DFT results

5-atom W cluster on bare WC(0001), ending in W, lowest form found, unreacted with the surface | r2SCAN+rVV10 (remark: this method missed its lab check; the program warned about an electronic state) | detachment energy of one atom to an isolated adatom: 0.53 eV
amorphous In-Ga-Zn-O (In:Ga:Zn = 1:1:2), O atom (bonded to 2 In and 2 Zn; 3.21 Å from the defect) at an O vacancy holding two H (charge 0; as two H on metals; the missing O was bonded to 2 In and 2 Zn; nearest metals Zn at 1.8 Å, In at 2.2 Å, In at 2.4 Å, Zn at 3.0 Å and Ga at 3.4 Å) | r²SCAN (remark: such values missed their lab check; a learned potential made the glass) | ¹⁷O quadrupolar coupling constant C_Q: -2.32 MHz | η (EFG): 0.45
gaseous Sn(NH2)(NMe2)3 | PBE0-D3(BJ) | shortest Sn-N distance, centre to ligand: 2.019 Å | maximum Sn-N distance between the central atom and its ligands: 2.030 Å | q_IAO of the central Sn: 1.50 e | Bader charge of the central Sn atom: 2.17 e
amorphous InGaZnO4, Zn atom (bonded to 4 O at 1.91 to 2.11 Å), defect-free, quenched sample 2 | HSE06 on r2SCAN geometries (remark: such values missed their lab check; a learned potential made the glass) | ⁶⁷Zn quadrupolar coupling constant C_Q: -24.5 MHz